According to DFT-PBE, Hf1 S8 Zr3 (P-4m2) has a formation energy of -1.32 eV/atom.

According to MACE-MPA-0 (machine-learned potential), Al3 In1 O6 (R3) has a formation energy of -2.75 eV/atom.